Calculated properties

Calculations on Hf6Sn2Ge in P-62m with DFT (r2SCAN) yield a distance between the nearest hafnium and germanium atoms of 2.68 angstrom and a distance between the nearest hafnium and tin atoms of 2.91 angstrom. With DFT (r2SCAN), we obtain for TlErMo2O8 in P-3m1 a distance between the nearest molybdenum and oxygen atoms of 1.72 angstrom, a distance between the nearest erbium and oxygen atoms of 2.21 angstrom and a distance between the nearest thallium and oxygen atoms of 2.97 angstrom. With DFT (r2SCAN), we obtain for Ba2Mg3Zn4 in Cmce a distance between the nearest magnesium and zinc atoms of 2.76 angstrom and a distance between the nearest barium and zinc atoms of 3.27 angstrom. With DFT (r2SCAN), we obtain for Sc2Ag2In in P4/mbm a nearest-neighbour Ag–Ag distance of 2.78 angstrom, a distance between the nearest scandium and silver atoms of 2.82 angstrom and a distance between the nearest silver and indium atoms of 2.99 angstrom. Calculations on TiNb3 in P4/mmm with DFT (r2SCAN) yield a nearest-neighbour Nb–Nb distance of 2.83 angstrom and a distance between the nearest titanium and niobium atoms of 2.87 angstrom. Calculations on IrCu3Zn4 in Pmma with DFT (r2SCAN) yield a distance between the nearest copper and zinc atoms of 2.55 angstrom and a distance between the nearest iridium and zinc atoms of 2.60 angstrom. Calculations on PbSbSe2F in P4/nmm with r2SCAN+rVV10 yield a distance between the nearest antimony and selenium atoms of 2.53 angstrom and a distance between the nearest lead and fluorine atoms of 2.54 angstrom. With DFT (r2SCAN), we obtain for Na3Fe2Se4 in Pnma a distance between the nearest iron and selenium atoms of 2.40 angstrom and a distance between the nearest sodium and selenium atoms of 2.93 angstrom. Calculations on MgB in R-3m with DFT (r2SCAN) yield a nearest-neighbour B–B distance of 1.80 angstrom and a distance between the nearest magnesium and boron atoms of 2.45 angstrom. Calculations on Ge2P2S6 in P21/c with DFT (r2SCAN) yield a distance between the nearest phosphorus and sulfur atoms of 2.03 angstrom and a distance between the nearest germanium and sulfur atoms of 2.43 angstrom. Calculations on CsAgI2 in I4/mcm with r2SCAN+rVV10 yield a distance between the nearest silver and iodine atoms of 2.89 angstrom and a distance between the nearest cesium and iodine atoms of 3.83 angstrom. With DFT (r2SCAN), we obtain for LaSi5 in C2/m a nearest-neighbour Si–Si distance of 2.33 angstrom and a distance between the nearest lanthanum and silicon atoms of 3.11 angstrom. Calculations on La4Ag2InGa in R-3m with DFT (r2SCAN) yield a distance between the nearest lanthanum and gallium atoms of 3.18 angstrom, a distance between the nearest lanthanum and silver atoms of 3.23 angstrom and a distance between the nearest lanthanum and indium atoms of 3.39 angstrom. Calculations on KAlSnS4 in I-4 with r2SCAN+rVV10 yield a distance between the nearest aluminum and sulfur atoms of 2.27 angstrom, a distance between the nearest tin and sulfur atoms of 2.40 angstrom and a distance between the nearest potassium and sulfur atoms of 3.08 angstrom. Calculations on YMn4Ga4Al4 in I4/mmm with DFT (r2SCAN) yield a distance between the nearest manganese and aluminum atoms of 2.56 angstrom, a distance between the nearest manganese and gallium atoms of 2.67 angstrom and a distance between the nearest yttrium and gallium atoms of 2.96 angstrom. Calculations on Mg2RhIr5B2 in P4/mbm with DFT (r2SCAN) yield a distance between the nearest iridium and boron atoms of 2.13 angstrom, a distance between the nearest rhodium and iridium atoms of 2.65 angstrom and a distance between the nearest magnesium and boron atoms of 2.68 angstrom.